Simulation summary

When a neutral As vacancy (site 1 of 4) in Al5PAs4 (R3m) (40-atom cell) is calculated with PBE (remark: doubtful: the moment doesn't fit the electron count, so bands are partly filled on this k-mesh), the net spin magnetic moment per cell is 0.778 μ_B and the largest local spin magnetic moment μ_spin is 0.044 μ_B. We ran PBE+D3(BJ) on a sheet of TaSn3Se8 (P2/m) (1 layer) and found that its work function Φ is 5.26 eV.